Calculated properties

GGA-PBEsol predicts that CuHfPd2 [I4/mmm] has an E_f of -0.67 eV atom⁻¹. MS-B86bl gives Ba4O3S [P-43m] an E_f of -2.28 eV atom⁻¹. HSE06 hybrid DFT predicts that hexagonal Pd2Ge [P-62m] has an E_f of -0.73 eV atom⁻¹. PET-OMat-S (machine-learned potential) gives Ge3NiPdRu2Si [Cm] an E_f of -0.34 eV atom⁻¹. PET-OMat-S (machine-learned potential) predicts that La2Cr2CSi2 [I4/mmm] has an E_f of -0.47 eV atom⁻¹. SevenNet-0 (machine-learned potential) gives As2Mg2PSbSi2 [P1] an E_f of -0.28 eV atom⁻¹. PET-OMat-S+D3(BJ) (machine-learned potential) gives Ga3SbSe6 [P2_1/m] an E_f of -0.41 eV atom⁻¹. r2SCAN meta-GGA predicts that MgPd4Pt4 [I4/mmm] has an E_f of -0.28 eV atom⁻¹. GGA-PBEsol predicts that SiTaTi [P-62m] has an E_f of -0.67 eV atom⁻¹. r2SCAN meta-GGA gives Fe2Mg4Rh8ScZr [I4/mmm] (remark: doubtful: it includes the strain energy of another functional's geometry) an E_f of -0.62 eV atom⁻¹. HSE06 hybrid DFT gives AlO4Sb [Cmcm] an E_f of -1.92 eV atom⁻¹. MACE-MPA-0 (machine-learned potential) gives ordered Zr3Ga0.5Al0.5 [P-6m2] an E_f of -0.30 eV atom⁻¹. rSCAN predicts that In4B2As5Sb [P3m1] (remark: doubtful: it includes the strain energy of another functional's geometry) has an E_f of 0.10 eV atom⁻¹. PET-OMat-S (machine-learned potential) predicts that Li2NbTe4V [P-6m2] has an E_f of -0.61 eV atom⁻¹. GGA-PBEsol gives GeSi5C5Sn [Pmm2] an E_f of 0.15 eV atom⁻¹. GGA-PBEsol gives InPo2Sc [P-3m1] an E_f of -0.58 eV atom⁻¹. PET-OMat-S (machine-learned potential) predicts that B2CeMn3 [P6/mmm] has an E_f of -0.34 eV atom⁻¹. r2SCAN meta-GGA predicts that CoFe3Mn3Pt [P4mm] has an E_f of -0.05 eV atom⁻¹. GGA-PBEsol predicts that ZrTa2Al4 [I4/mmm] has an E_f of -0.36 eV atom⁻¹. r2SCAN meta-GGA gives Mo3N8Ta5 [Amm2] an E_f of -0.89 eV atom⁻¹. AM05 gives Mg3Ni4Sr2Zn3 [P6/mmm] an E_f of -0.08 eV atom⁻¹. GGA-PBEsol predicts that C4Si4SnZr [Cm] has an E_f of 0.14 eV atom⁻¹. DFT-LDA predicts that Ba2PbS3 [P-3m1] (P3m1 chemical order, 17% hetero-pairs) (remark: doubtful: it includes the strain energy of another functional's geometry) has an E_f of -1.65 eV atom⁻¹. PET-MAD-S 1.6 (machine-learned potential) gives ordered Sr2Zn0.5Cd0.5 [P4/nmm] an E_f of -0.17 eV atom⁻¹.